formula; space group; theory; theoretical band gap [eV]
Bi₃Pd₄Ba₂Sb; P-4m2; HSE06; 0.00